Computed values

Calculations on monoclinic CoPdNi2Si4 in Pm with r2SCAN yield a density of states within about 0.2 eV of the Fermi level of 0.246 states/eV per atom.

With LDA, we obtain for V4Mn in R-3m (on the lattice of V4W) a density of states within about 0.2 eV of the Fermi level of 1.294 states/eV per atom.